crystal & space group & case & method & remark & result \\
\hline
Ta$_2$Ge & Pnma & - & HSE06 & - & electronic density of states near the Fermi level (within about 0.4 eV) 0.304 states/eV per atom \\
B2 PdCu & Pm$\bar{3}$m & - & SOGGA11 & - & electronic density of states near the Fermi level (within about 0.4 eV) 1.188 states/eV per atom \\
Ta$_2$NbAl$_2$ & - & (100) slab, about 14 Å thick (on the ordered crystal's own axes), with In for the outermost Al & optB88-vdW & - & electronic density of states near the Fermi level (within about 0.2 eV) 0.578 states/eV per atom \\
MoRu2Ni2 & I4mm & Pb substituting for Mo, 1 in 5 & GGA-PBEsol & - & substitution energy E$_{sub}$ 1.86 eV \\
Ba2AgHg3Ga6 & P-6m2 & - & HSE12s & - & V/N 23.8 Å3/atom \\
vanadium(IV) selenide & - & iodine dopant on a selenium site in a sheet, 4.17% I & HLE16 & - & total spin magnetic moment of the cell 13 Bohr magnetons; max. atomic spin moment m$_s$ 2.285 Bohr magnetons \\
(001) cadmium metagermanate surface & C2/c & 5.3 Å film & LDA & doubtful: it includes the strain energy of another functional's geometry & specific surface energy 0.96 J m-2 \\
(11$\bar{2}$0) ZnAlSbTe surface & R3m & 8.7 Å film & TM & - & IP 5.10 eV \\
(110) ordered Si$_{0.5}$Ge$_{0.25}$Sn$_{0.25}$ surface & Fmm2 & 13.0 Å film, hydrogen-capped & LDA & - & IP 4.33 eV \\
HfZrTiPdNi$_3$As$_4$ & P1 & neutral native arsenic interstitial, 33-atom cell, from the pure elements & GGA-PBEsol & - & E$_{form}$ 1.59 eV \\
Y$_6$Rh$_5$Pd & Cmmm & - & r2SCAN+D3(BJ) & - & V/N 19.8 Å3/atom \\
SrCaAuAg & - & (110) slab, about 8 Å thick, with Zn for the outermost Ag & rev-vdW-DF2 & - & electronic density of states near the Fermi level (within about 0.2 eV) 0.843 states/eV per atom \\